In2AlP2As [P3m1, no. 156]
functional: N12
compression modulus: 72 GPa